Y3N2S [No. 164]
functional: r2SCAN
width of the transparency window above the lowest plasmon: 1.16 eV
width of the photon-energy range with indefinite permittivity: 0.43 eV
chroma C*: 20
L* colour parameter: 40
colour coordinate a*: 20
CIELAB b*: -1

Zr5N6 [No. 12]
functional: r2SCAN
width of the transparency window above the lowest plasmon: 0.33 eV
width of the photon-energy range with indefinite permittivity: 0.00 eV
chroma C*: 23
L* colour parameter: 46
colour coordinate a*: 2
CIELAB b*: -23

LaCaO2 [No. 166]
functional: r2SCAN
width of the transparency window above the lowest plasmon: 0.30 eV
width of the photon-energy range with indefinite permittivity: 0.85 eV
chroma C*: 67
L* colour parameter: 71
colour coordinate a*: 5
CIELAB b*: 67

Nd3Th4N7 [R3]
functional: r2SCAN
width of the transparency window above the lowest plasmon: 0.40 eV
width of the photon-energy range with indefinite permittivity: 0.00 eV
chroma C*: 54
L* colour parameter: 44
colour coordinate a*: 54
CIELAB b*: 0.0